Computed values

Formula, Space group, Case, experiment, Theory, Remark, Result
MgAl3SiP5, "P2_1, No. 4", -, -, DFT (r2SCAN), -, bulk modulus 86 GPa
AgCuZn2Au2Si2Te8, "P2, No. 3", -, -, perturbation theory (r2SCAN), -, "electronic permittivity, as AMSET was given it 11.9"
InAs2O6, P-31m, -, -, r2SCAN+rVV10, -, density 5.98 g/cm³; energy above competing phases 166 meV/atom; cohesive energy 4.25 eV/atom; states at Fermi level 0.18 per eV per atom
ordered In0.5Al0.5F2, "Ima2, No. 46", -, -, PBE0, -, magnetic moment 0.00 μB per atom
Tl5SrTiTaSe8, "P2, No. 3", -, -, r2SCAN+rVV10, -, formation energy -0.94 eV per atom
Hf2MoC3, "P-3m1, No. 164", -, -, DFT (r2SCAN), -, volume 11.7 Å³ per atom
Zr5Al2SiN, "C2/m, No. 12", -, -, DFT-PBEsol, -, theoretical band gap 0.00 eV
PtGa2V2Te7, P3m1, temperature: 300, -, Boltzmann equation in r2SCAN+D4, -, "mean width of the phonons, as a share of their frequency, in r2SCAN with dispersion forces at 300 K 0.6 %; share of the lattice thermal conductivity that is tunnelling between modes at 300 K by the Boltzmann equation in r2SCAN 0.59 %"
cubic GeTe, Fm-3m, -, "density 6.14 g/cm³ (halite); GeTe (R3m): cohesive energy 589 kJ/mol, or 3.05 eV per atom (heats of formation)", r2SCAN+rVV10, -, density 6.33 g/cm³; cohesive energy 3.30 eV/atom
TiTaN2, "P6_3/mmc, No. 194", -, -, DFT (r2SCAN), the magnetic order is undecided, magnetic moment 0.11 μB per atom
Zn2Ge5N8, "Pmn2_1, No. 31", -, -, DFT (r2SCAN), -, magnetic moment 0.00 μB per atom
NiW2S4F2, P-3m1, -, -, DFT (r2SCAN), -, largest atomic moment 1.72 μB; magnetisation 0.00 T; lead of parallel spins over the best other order -2 meV per magnetic atom
Ni2CrWO8, "Amm2, No. 38", -, -, DFT (r2SCAN), -, shear modulus 51 GPa; Young's modulus 126 GPa
red lead, "Pbam, No. 55", -, -, Boltzmann equation in r2SCAN, -, "share of the lattice thermal conductivity that is tunnelling between modes at 300 K by the Boltzmann equation in r2SCAN 15.25 %; ratio of the best direction's lattice thermal conductivity to the worst's at 300 K by the Boltzmann equation in r2SCAN 2.55; lattice thermal conductivity in its worst direction at 300 K by the Boltzmann equation in r2SCAN 1.19 W/(m K); mean width of the phonons, as a share of their frequency, at 300 K by the Boltzmann equation in r2SCAN 6.20 %; mean lattice thermal conductivity in r2SCAN at 300 K 1.93 W/(m K)"
Ba4Mn3O10, "Cmce, No. 64", temperature: 300, -, "Boltzmann equation in PET-OMat, on a structure that the potential relaxed and DFT didn't", -, "mean lattice thermal conductivity at 300 K by the Boltzmann equation in a learned potential 2.04 W/(m K); lattice thermal conductivity in its best direction at 300 K by the Boltzmann equation in a learned potential 2.31 W/(m K); lattice thermal conductivity in its worst direction at 300 K by the Boltzmann equation in a learned potential 1.68 W/(m K); ratio of the best direction's lattice thermal conductivity to the worst's at 300 K by the Boltzmann equation in a learned potential 1.37; mean lattice thermal conductivity with one isotope of each element at 300 K by the Boltzmann equation in a learned potential 2.04 W/(m K); mean width of the phonons, as a share of their frequency, at 300 K by the Boltzmann equation in a learned potential 2.75 %"
Pr2CuSn4, "Pnma, No. 62", "wavelength: 633, thickness: 10", -, DFT-PBEsol, -, yellowness b* 2; chroma C* 2; share of sunlight that a flat surface absorbs 39 %; transmittance of daylight through a film 10 nm thick 20 %; width of the hyperbolic range of photon energy 0.00 eV; contrast of the reflectance between polarisations at 633 nm 2 points
BiRhSe, "P2_13, No. 198", -, -, hybrid DFT (HSE06), -, theoretical least direct gap 1.02 eV
GdSiBO5, "P3_1, No. 144", -, -, DFT (r2SCAN), -, density 5.34 g/cm³; energy above competing phases 1 meV/atom; cohesive energy 6.84 eV/atom
Ba4SrFeW2O12, "C2/m, No. 12", -, -, r2SCAN+U, -, magnetic moment 0.00 μB per atom
Sc2TiC3, P-3m1, spin-orbit: if heavy, -, anisotropic Eliashberg theory in r2SCAN, -, "superconducting temperature by anisotropic Eliashberg theory in r2SCAN, with any correction for spin-orbit coupling 4.7 K"
NbVO5, "P4, No. 75", -, -, hybrid DFT (HSE06), -, theoretical least direct gap 3.38 eV
LiMg2FeO4, "Pmn2_1, No. 31", -, -, r2SCAN+U+rVV10, -, formation energy -2.40 eV per atom
K2NaWF6, "Fm-3m, No. 225", -, -, r2SCAN+U, the magnetic order is undecided, magnetic moment 0.30 μB per atom
Sc3InO6, R3, temperature: 300, -, "Boltzmann equation in PET-MAD, on a structure that the potential relaxed and DFT didn't", -, share of the lattice thermal conductivity that is tunnelling between modes at 300 K by the Boltzmann equation in a learned potential 4.16 %; share of the heat-carrying phonons' scattering that is by four-phonon collisions at 300 K by the Boltzmann equation in a learned potential 3.1 %; free path beyond which half of the heat is carried at 300 K by the Boltzmann equation in a learned potential 62.3 nm; lattice thermal conductivity along a at 300 K by the Boltzmann equation in a learned potential 9.91 W/(m K); lattice thermal conductivity along b at 300 K by the Boltzmann equation in a learned potential 9.91 W/(m K); lattice thermal conductivity along c at 300 K by the Boltzmann equation in a learned potential 10.36 W/(m K)